| Formula | Space group | Case | Method | Remark | Result |
|---|---|---|---|---|---|
| orthorhombic Cr$_3$GaN | Cmcm | lattice parameters set to Ti$_3$GaN values | PBEsol | doubtful | mean distance to the nearest neighbour 2.148 Å; mean distance from the Cr site to its 2 nearest neighbours 2.020 Å |
| HfTi2B4 | Immm | - | HSE06 | - | elastic Debye temperature 849.7 K |
| tetragonal NbCu$_2$ | I4/mmm | - | SG4 | - | elastic constant C13 147.4 GPa; elastic constant C33 216.3 GPa; elastic constant C44 111.8 GPa; Poisson's ratio (Hill average) 0.342; longitudinal speed of sound in a polycrystal 5.297 km/s; transverse speed of sound in a polycrystal 2.597 km/s |
| Ta5VPt2 | P-4m2 | spins ferromagnetic | r2SCAN | - | density of states within about 0.4 eV of the Fermi level 0.827 states/eV per atom; spin polarisation near the Fermi level 12.34 %; largest spin moment on one atom 1.162 μB |